| Compound | System | Method | Remark | Activation energy (E_a) relative to the adsorbed reactant state [eV] | Apparent activation barrier, referenced to the gas-phase reactant [eV] |
|---|---|---|---|---|---|
| *BH2N(C(CH3)(NCH3))(CH3) → *Me-amd + *BH2 over Ru(10-11) | Me-amd: N,N'-dimethylacetamidinate | rev-vdW-DF2 | this method missed its lab check | 1.13 | -2.66 |